Simulation summary

As2OS2 (space group P1) | SevenNet-0+D3(BJ) (machine-learned potential) | frequency of the lowest Γ-point optical mode (negative values denote imaginary frequencies): 44.86 cm-1
Sc4Ru2ZnGa (space group R-3m) | PET-MAD-S 1.6 (machine-learned potential) | frequency of the lowest Γ-point optical mode (negative values denote imaginary frequencies): 91.83 cm-1
trigonal Ti3IrCo2 (space group P-3m1, No. 164) | r2SCAN meta-GGA | frequency of the lowest Γ-point optical mode (negative values denote imaginary frequencies): 85.91 cm-1
tetragonal Ba2SrMg (space group P4mm, No. 99) | DFT (PBEsol) | frequency of the lowest Γ-point optical mode (negative values denote imaginary frequencies): 42.84 cm-1
tetragonal Nb3Ir4Zn (space group P4/mmm, No. 123) | PET-OMat-S (machine-learned potential) | frequency of the lowest Γ-point optical mode (negative values denote imaginary frequencies): 56.10 cm-1
ZnSnSbBi (space group R3m) | MACE-MPA-0 (machine-learned potential) | frequency of the lowest Γ-point optical mode (negative values denote imaginary frequencies): 18.30 cm-1
tetragonal Mg4FeRh5 (space group P4/mmm, No. 123) | MACE-MPA-0 (machine-learned potential) | frequency of the lowest Γ-point optical mode (negative values denote imaginary frequencies): 64.76 cm-1
HfZr4C4N (space group I4/mmm) | DFT (PBEsol) | frequency of the lowest Γ-point optical mode (negative values denote imaginary frequencies): 107.4 cm-1
Rh4Ni (space group R-3m) | MACE-MPA-0 (machine-learned potential) | frequency of the lowest Γ-point optical mode (negative values denote imaginary frequencies): 80.44 cm-1
tetragonal Cs2SnBr4I2 (space group I4/mmm, No. 139) | DFT (PBEsol) | frequency of the lowest Γ-point optical mode (negative values denote imaginary frequencies): 14.23 cm-1
monoclinic Ba3Ag2Zn4 (space group C2/m, No. 12) | PET-OMAD-S (machine-learned potential) | frequency of the lowest Γ-point optical mode (negative values denote imaginary frequencies): 46.36 cm-1
hexagonal TiPdAl (space group P63/mmc, No. 194) | MACE-MPA-0 (machine-learned potential) | frequency of the lowest Γ-point optical mode (negative values denote imaginary frequencies): 53.73 cm-1
trigonal Cu2SnP2 (space group P-3m1, No. 164) | DFT (PBEsol) | frequency of the lowest Γ-point optical mode (negative values denote imaginary frequencies): 85.05 cm-1
trigonal HgAlSCl (space group P3m1, No. 156) | MACE-MPA-0 (machine-learned potential) | frequency of the lowest Γ-point optical mode (negative values denote imaginary frequencies): 13.96 cm-1
tetragonal Cs2AgCl7 (space group I4/mmm, No. 139) | DFT (PBEsol) | frequency of the lowest Γ-point optical mode (negative values denote imaginary frequencies): 33.71 cm-1
monoclinic Zr3Co2Ga4 (space group C2/m, No. 12) | DFT (PBEsol) | frequency of the lowest Γ-point optical mode (negative values denote imaginary frequencies): 91.70 cm-1
hexagonal Y6Ga2Al (space group P-62m, No. 189) | MACE-MPA-0 (machine-learned potential) | frequency of the lowest Γ-point optical mode (negative values denote imaginary frequencies): 48.51 cm-1
tetragonal Ni4Al (space group I4/m, No. 87) | DFT (PBEsol) | frequency of the lowest Γ-point optical mode (negative values denote imaginary frequencies): 191.8 cm-1
CaSb2F12 (space group C2) | rVV10 | frequency of the lowest Γ-point optical mode (negative values denote imaginary frequencies): 52.06 cm-1
NbMoN (space group P4/nmm) | PET-OMat-S (machine-learned potential) | frequency of the lowest Γ-point optical mode (negative values denote imaginary frequencies): 135.3 cm-1
Ti4N3 (space group R-3m) | DFT (PBEsol) | frequency of the lowest Γ-point optical mode (negative values denote imaginary frequencies): 91.67 cm-1
Au6Ag5Cu (space group Immm) | PET-OMAD-S (machine-learned potential) | frequency of the lowest Γ-point optical mode (negative values denote imaginary frequencies): 57.52 cm-1
HfSi2C3 (space group Imm2) | DFT (PBEsol) | frequency of the lowest Γ-point optical mode (negative values denote imaginary frequencies): 155.7 cm-1
trigonal Zn2Al7 (space group P-31m, No. 162) | DFT (PBEsol) | frequency of the lowest Γ-point optical mode (negative values denote imaginary frequencies): 94.39 cm-1